When an O atom (neighbours Ga at 1.79 Å (which has 3 O), Ga at 1.90 Å (5 O), Ga at 2.21 Å (5 O); 2.64 Å from the defect) at an O vacancy with one H 2.1 Å away (charge 0; as H on metal; the missing O was bonded to 3 Ga; the metals nearest to the vacant site are Ga at 1.1 Å, Ga at 1.8 Å, Ga at 3.0 Å, Ga at 3.5 Å and Ga at 3.7 Å) in amorphous Ga2O3 is calculated with r2SCAN (remark: not checked against measurements; a learned potential made the glass; this form is never the stable one in HSE06), the isotropic ¹⁷O hyperfine constant a_iso is -36.6 MHz, the principal ¹⁷O HFCC (smallest in magnitude) is -17.9 MHz, the ¹⁷O hyperfine coupling Ayy (intermediate-magnitude principal value) is -18.8 MHz and the ¹⁷O hyperfine tensor eigenvalue of greatest magnitude is -73.0 MHz.
When an O atom (neighbours Ga at 1.85 Å (which has 4 O), Ga at 1.86 Å (3 O), Zn at 1.91 Å (4 O); 2.82 Å from the defect) at an O vacancy holding one H (charge 0; as H on metal; the missing O was bonded to 1 Ga and 2 Zn; nearest metals Ga at 1.7 Å, Zn at 2.0 Å, Zn at 2.1 Å, Ga at 2.9 Å and Zn at 3.3 Å) in non-crystalline Ga-Zn oxide of metal composition Ga:Zn = 1:1 is calculated with r2SCAN (remark: not checked against measurements; a learned potential made the glass; it may ionize in a larger cell; this form is never the stable one in HSE06), the isotropic ¹⁷O hyperfine constant a_iso is -92.0 MHz, the principal ¹⁷O HFCC (smallest in magnitude) is -86.0 MHz, the ¹⁷O hyperfine coupling Ayy (intermediate-magnitude principal value) is -87.0 MHz and the ¹⁷O hyperfine tensor eigenvalue of greatest magnitude is -104 MHz.
When an O atom (neighbours Ga at 1.82 Å (which has 3 O), Zn at 1.90 Å (4 O), Zn at 1.98 Å (5 O); 5.04 Å from the defect) at an O vacancy (charge +1; the missing O was bonded to 2 Ga and 1 Zn; nearest metals Ga at 1.9 Å, Zn at 2.3 Å, Ga at 2.4 Å, Zn at 3.1 Å and Ga at 3.5 Å) in amorphous In-Ga-Zn oxide (In:Ga:Zn = 1:1:2) is calculated with HSE06 on r2SCAN geometries (remark: not checked against measurements; a learned potential made the glass; this form is never the stable one in HSE06), the isotropic ¹⁷O hyperfine constant a_iso is -47.5 MHz, the principal ¹⁷O HFCC (smallest in magnitude) is -36.9 MHz, the ¹⁷O hyperfine coupling Ayy (intermediate-magnitude principal value) is -37.2 MHz and the ¹⁷O hyperfine tensor eigenvalue of greatest magnitude is -68.2 MHz.
When an O atom (neighbours Ga at 1.82 Å (which has 3 O), Zn at 1.93 Å (5 O), Zn at 1.94 Å (4 O); 2.26 Å from the defect) at an O vacancy holding one H (charge 0; as H on metal; the missing O was bonded to 2 Ga and 2 Zn; nearest metals Ga at 1.8 Å, Zn at 1.8 Å, Zn at 2.5 Å, Ga at 2.6 Å and Zn at 3.3 Å) in amorphous InGaZnO_x (In/Ga/Zn molar ratio 1/1/4) is calculated with LAK on r2SCAN geometries (remark: not checked against measurements; a learned potential made the glass; it may ionize in a larger cell; this form is never the stable one in HSE06), the isotropic ¹⁷O hyperfine constant a_iso is -37.2 MHz, the principal ¹⁷O HFCC (smallest in magnitude) is -21.8 MHz, the ¹⁷O hyperfine coupling Ayy (intermediate-magnitude principal value) is -22.0 MHz and the ¹⁷O hyperfine tensor eigenvalue of greatest magnitude is -67.9 MHz.
We ran HSE06 on r2SCAN geometries on an O atom (neighbours In at 2.06 Å (which has 5 O), In at 2.07 Å (5 O), In at 2.14 Å (5 O); 1.8 Å from the defect) at an O vacancy with one H 3.2 Å away (charge 0; as H on metal; the missing O was bonded to 4 In; the metals nearest to the vacant site are In at 1.9 Å, In at 2.0 Å, In at 2.4 Å, In at 3.8 Å and In at 3.8 Å) in amorphous In-Ga oxide (In:Ga = 3:1) (remark: not checked against measurements; a learned potential made the glass; it may ionize in a larger cell; this form is never the stable one in HSE06) and found that its isotropic ¹⁷O hyperfine constant a_iso is -52.7 MHz, its principal ¹⁷O HFCC (smallest in magnitude) is -46.3 MHz, its ¹⁷O hyperfine coupling Ayy (intermediate-magnitude principal value) is -46.8 MHz and its ¹⁷O hyperfine tensor eigenvalue of greatest magnitude is -65.0 MHz.
We ran HSE06 on r2SCAN geometries on an O atom (neighbours Zn at 1.91 Å (which has 4 O), Zn at 1.92 Å (4 O), Zn at 2.12 Å (5 O), Zn at 2.14 Å (4 O); 2.78 Å from the defect) at an O vacancy with one H 2.1 Å away (charge 0; as H on metal; the missing O was bonded to 4 Zn; the metals nearest to the vacant site are Zn at 1.9 Å, Zn at 2.0 Å, Zn at 2.1 Å, Zn at 2.4 Å and Zn at 2.7 Å) in non-crystalline In-Zn oxide of metal composition In:Zn = 1:5 (remark: not checked against measurements; a learned potential made the glass; it may ionize in a larger cell; this form is never the stable one in HSE06) and found that its isotropic ¹⁷O hyperfine constant a_iso is -72.7 MHz, its principal ¹⁷O HFCC (smallest in magnitude) is -63.8 MHz, its ¹⁷O hyperfine coupling Ayy (intermediate-magnitude principal value) is -63.9 MHz and its ¹⁷O hyperfine tensor eigenvalue of greatest magnitude is -90.4 MHz.
We ran LAK on r2SCAN geometries on an O atom (neighbours Ga at 1.87 Å (which has 3 O), Zn at 1.88 Å (3 O), Zn at 2.10 Å (4 O), Zn at 2.23 Å (4 O); 4.03 Å from the defect) at an O vacancy holding one H (charge 0; as H on metal; the missing O was bonded to 2 Ga and 2 Zn; nearest metals Zn at 2.0 Å, Zn at 2.1 Å, Ga at 2.1 Å, Ga at 2.3 Å and Zn at 3.1 Å) in amorphous In-Ga-Zn oxide (In:Ga:Zn = 1:3:6) (remark: not checked against measurements; a learned potential made the glass; this form is never the stable one in HSE06) and found that its isotropic ¹⁷O hyperfine constant a_iso is -40.2 MHz, its principal ¹⁷O HFCC (smallest in magnitude) is -27.6 MHz, its ¹⁷O hyperfine coupling Ayy (intermediate-magnitude principal value) is -27.9 MHz and its ¹⁷O hyperfine tensor eigenvalue of greatest magnitude is -65.2 MHz.
We ran HSE06 on r2SCAN geometries on an O atom (neighbours In at 2.14 Å (which has 3 O), In at 2.18 Å (5 O), In at 2.19 Å (6 O), In at 2.39 Å (6 O); 2.81 Å from the defect) at an O vacancy holding one H (charge 0; as H on metal; the missing O was bonded to 2 In and 2 Ga; nearest metals Ga at 1.9 Å, Ga at 2.1 Å, In at 2.2 Å, In at 2.6 Å and Ga at 3.4 Å) in amorphous In-Ga oxide (In:Ga = 2:1) (remark: not checked against measurements; a learned potential made the glass; the structure isn't a minimum in HSE06; it may ionize in a larger cell; this form is never the stable one in HSE06) and found that its isotropic ¹⁷O hyperfine constant a_iso is -98.0 MHz, its principal ¹⁷O HFCC (smallest in magnitude) is -82.0 MHz, its ¹⁷O hyperfine coupling Ayy (intermediate-magnitude principal value) is -82.0 MHz and its ¹⁷O hyperfine tensor eigenvalue of greatest magnitude is -129 MHz.